{"formula": "α-cristobalite SiO2(101) with 4.9 single silanols per nm²", "case": "reaction O-Mn(C5H5)* + NH3 → O-Mn(NH2)* + CpH (co-reactant's ligand exchange; following O-H* + MnCp2 → O-Mn(C5H5)* + CpH; the grafted Mn is bonded to one O and one OH of the surface), 1.63 nm² cell", "xc": "ωB97M-V//r²SCAN+rVV10", "remark": "r2SCAN+rVV10 missed its lab check on barriers; the reference surface isn't in its lowest form", "activation energy from the adsorbed state [eV]": 1.59, "saddle-point energy relative to the separated reactants [eV]": 0.56, "activation energy of the reverse reaction starting from the adsorbed products [eV]": 0.63, "overall barrier height, largest energy difference between any state and a later, higher one, counting desorption [eV]": 1.62}
{"formula": "hydroxylated monoclinic HfO2(001), with 7.6 bridging OH per nm²", "case": "reaction O-Zr(C5H5)(NMe2)2* + H2O → O-Zr(C5H5)(NMe2)(OH)* + HNMe2 (co-reactant's ligand exchange; following O-H* + ZrCp(NMe2)3 → O-Zr(C5H5)(NMe2)2* + HNMe2; the grafted Zr is bonded to two O and one OH of the surface), 1.06 nm² cell", "xc": "RPBE//r²SCAN+rVV10", "remark": "r2SCAN+rVV10 missed its lab check on barriers; a higher saddle may lie on the way; the barrier may be largely the molecule's release from another site", "activation energy from the adsorbed state [eV]": 0.84, "relative energy of the TS (separated reactants = 0) [eV]": 0.63, "E_a,rev (from adsorbed products) [eV]": 1.17}
{"formula": "InN (10-10) surface, otherwise clean", "case": "reaction NH3(g) + Cl* → NH2* + HCl(g) (exchange with a surface group; the molecule's H atom bonds to the surface group's Cl atom, and the rest of the molecule stays on the surface) at a surface In atom, co-adsorbed H on an adjacent N, slab supercell with 1.61 nm² surface area per side", "xc": "rev-vdW-DF2//r²SCAN+rVV10", "remark": "not checked against measurements; a higher saddle may lie on the way; the barrier may be largely the molecule's release from another site; the products lie above the transition state; the saddle covers only part of the step; the saddle may be that of another motion", "activation energy from the adsorbed state [eV]": 1.20, "saddle-point energy relative to the separated reactants [eV]": -0.37, "overall barrier height, largest energy difference between any state and a later, higher one, counting desorption [eV]": 2.45}
{"formula": "fluorinated α-Al2O3(0001), with 10.2 F per nm²", "case": "ligand transfer F* + B(CH3)3 → CH3* + BF(CH3)2, which hands CH3 to a top Al atom (originally bonded to 2 O and 2 F), 1.37 nm² cell", "xc": "rev-vdW-DF2//r²SCAN+rVV10", "remark": "r2SCAN+rVV10 missed its lab check on barriers; the starting site has a lower form", "activation energy from the adsorbed state [eV]": 0.37, "transition-state energy vs. reactants at infinite separation [eV]": 0.13, "E_a,rev (from the adsorbed products) [eV]": 0.23}
{"formula": "(0001) surface of β-Si3N4 covered by 6.0 NH2 and 6.0 NH per nm²", "case": "reaction N-H* + NiCp2 → N-Ni(C5H5)* + CpH (first ligand exchange), surface cell area 1.50 nm²", "xc": "HSE06-D3(BJ)//r²SCAN+rVV10", "remark": "r2SCAN+rVV10 missed its lab check on barriers; a second program differs on some of this step's energies", "activation energy from the adsorbed state [eV]": 1.70, "saddle-point energy relative to the separated reactants [eV]": 1.14, "activation energy of the reverse reaction starting from the adsorbed products [eV]": 0.71, "overall barrier height, largest energy difference between any state and a later, higher one, counting desorption [eV]": 1.70}
{"formula": "AlN(10-10) with each surface Al terminated by one F and each surface N by one H", "case": "etch step *AlF + *N + HF(g) + H2O(g) → *AlF-F + *N-H + H2O(g), where F is shared with Al (HF splitting its H-F bond over AlF and N, with H2O as the proton's relay), 0.93 nm² supercell", "xc": "rev-vdW-DF2//r²SCAN+rVV10", "remark": "not checked against measurements", "activation energy from the adsorbed state [eV]": 2.30, "relative TS energy (separated reactants = 0) [eV]": 1.19, "reverse barrier height measured from the adsorbed product state [eV]": 0.26}
{"formula": "GaAs(100) 2×2 reconstruction with one H per surface As dimer", "case": "etch step *Ga + *AsH + HF(g) + HF(g) → *Ga-F + *AsH-H + HF(g) (HF splitting its H-F bond over Ga and AsH, with a second HF as the proton's relay), surface unit cell of 1.28 nm²", "xc": "HSE06-D3(BJ)//r²SCAN+rVV10", "remark": "not checked against measurements", "activation energy from the adsorbed state [eV]": 1.23, "transition-state energy vs. reactants at infinite separation [eV]": 0.45, "reverse activation barrier relative to an intermediate [eV]": 0.91}
{"formula": "Si(111), with one H on each top Si atom", "case": "etch step (*Si)SiBr3 + HBr(g) → *SiH + SiBr4(g) (HBr breaking the last Si-Si back bond; once the site has reacted with 2 HBr), 1.15 nm² cell", "xc": "HSE06-D3(BJ)//r²SCAN+rVV10", "remark": "r2SCAN+rVV10 missed its lab check on barriers", "activation energy from the adsorbed state [eV]": 1.52, "relative TS energy (separated reactants = 0) [eV]": 1.25, "overall activation barrier including desorption (largest uphill energy difference from any state to a later one) [eV]": 1.52}
{"formula": "Si0.5Ge0.5(100)-(2×1), with one H on each dimer atom", "case": "etch step Cl2(g) → Cl (on a further Ge) + Cl (on a further Si), with the surface's Ge-Si parted (the first reaction of Cl2 near the Si-Ge dimer bond of (*GeH)(*Si)2SiH), at a site with one Si that starts bonded to H at 1.49, Si at 2.35, Si at 2.36 and Ge at 2.46 Å, 1.22 nm² cell", "xc": "RPBE//r²SCAN+rVV10", "remark": "r2SCAN+rVV10 missed its lab check on barriers; a lower path may exist; another bond may react more easily; one random arrangement of the alloy", "activation energy from the adsorbed state [eV]": 0.33, "relative TS energy (separated reactants = 0) [eV]": 0.43, "reverse activation barrier [eV]": 2.75, "overall activation energy (maximum energy increase from any state to any subsequent state) [eV]": 0.43}
{"formula": "H-passivated Ge(100)-(2×1), each dimer atom bonded to one H", "case": "reaction Ge-H* + ZrCp(NMe2)3 → Ge-NMe2* + ZrH(C5H5)(NMe2)2 (ligand's swap with surface hydrogen), surface cell area 1.28 nm²", "xc": "ωB97M-V//r²SCAN+rVV10", "remark": "not checked against measurements; a lower path may exist", "ΔE‡ (largest minimum-to-saddle-point energy rise) [eV]": 1.10, "saddle-point energy relative to the separated reactants [eV]": 0.32, "barrier of the reverse reaction, largest rise from a local minimum to a saddle point [eV]": 0.35, "overall barrier height, largest energy difference between any state and a later, higher one, counting desorption [eV]": 1.43}
{"formula": "clean Ag(111) slab", "case": "etch step CHF3(g) → CHF2 (on 1 Ag) + F (on 3 Ag) (CHF3 breaking its C-F bond), surface unit cell of 1.15 nm²", "xc": "r²SCAN+rVV10", "remark": "not checked against measurements", "activation energy from the adsorbed state [eV]": 1.88, "transition-state energy vs. reactants at infinite separation [eV]": 1.65, "reverse activation barrier, E_a,rev [eV]": 0.99, "overall energy barrier (largest energy rise from any state to any later state) [eV]": 1.88}
{"formula": "Hf2Si2O5N2 (amorphous)", "case": "reaction Si-O + NH3 → Si-NH2 + H-O of one molecule with one Si-O bond, at the bond giving the lowest saddle point located", "xc": "r²SCAN on r²SCAN+rVV10 geometries", "remark": "barely checked against measurements; a learned potential made the glass; probably about 0.2 eV too low, to judge by coupled cluster on molecules; the search is unsure in glasses with a metal; includes the molecule's move from another atom, where it may react more easily", "barrier height from the molecule's lowest-energy configuration adjacent to the bond [eV]": 1.93}
{"formula": "clean Ge(001) 2×1", "case": "reaction GeH4(g) → GeH3* + H* (dissociative adsorption; GeH3 goes to the B atom and H to the Ge atom) at the two atoms of one dimer (bare Ge and bare B), surface cell area 2.56 nm²", "xc": "rev-vdW-DF2//r²SCAN+rVV10", "remark": "r2SCAN+rVV10 missed its lab check on barriers; a barrierless path may exist; one fragment hasn't reached its own site; the saddle may be that of another motion", "activation energy from the adsorbed state [eV]": 0.18, "saddle-point energy relative to the separated reactants [eV]": -0.12, "overall activation energy, largest rise from any state to a later one [eV]": 0.18}
{"formula": "clean aluminum (111) surface", "case": "reaction H2O → OH* + H* (dissociative adsorption), surface cell area 1.10 nm²", "xc": "rev-vdW-DF2//r²SCAN+rVV10", "remark": "r2SCAN+rVV10 missed its lab check on barriers", "activation energy from the adsorbed state [eV]": 0.63, "saddle-point energy relative to the separated reactants [eV]": 0.26, "barrier for the reverse reaction [eV]": 0.86}
{"formula": "otherwise H-covered 4H-SiC(000-1) with bilayer steps", "case": "reaction H(g) + F* → HF(g) (abstraction by a radical) at a surface Si atom at a step's edge, a neighbouring Si bears H, 2.62 nm² cell", "xc": "ωB97M-V//r²SCAN+rVV10 with a CCSD(T) cluster correction", "remark": "r2SCAN+rVV10 missed its lab check on barriers", "activation energy from the adsorbed state [eV]": 2.03, "saddle-point energy relative to the separated reactants [eV]": 2.04, "activation energy of the reverse reaction starting from the adsorbed products [eV]": 1.56, "overall barrier height, largest energy difference between any state and a later, higher one, counting desorption [eV]": 2.04}
{"formula": "GaN(10-10), with one F on each top Ga and one H on each top N", "case": "etch step *GaF + HCl(g) → *GaF-Cl + H (on 1 N) (HCl splitting its H-Cl bond), 0.99 nm² cell", "xc": "rev-vdW-DF2//r²SCAN+rVV10", "remark": "not checked against measurements", "activation energy from the adsorbed state [eV]": 2.49, "relative TS energy (separated reactants = 0) [eV]": 2.08, "reverse activation barrier [eV]": 1.65}